DFT results

Zn2PbSiP4 in No. 82 by r2SCAN → bulk elastic modulus 77 GPa
WTe3O12 in P-1 by r2SCAN → bulk elastic modulus 99 GPa